DFT results

1. monoclinic CoNi<sub>3</sub>Si<sub>4</sub> (001) (Pm, #6), Si termination above Ni and, on the other side, Si termination above Ni, Ni, Si, Si and Co: r2SCAN mean surface energy 2.04 J/m², mean tensile surface stress averaged over directions -0.7 N/m
2. Zr3SnO8 (P-43m), (100) surface, ending in 2 O over 2 Zr and, on the other side, ending in 2 O over ZrSn: r2SCAN mean surface energy 1.57 J/m², filled surface states above valence top 0.53 eV, empty surface states below conduction bottom 0.98 eV, mean tensile surface stress averaged over directions 4.1 N/m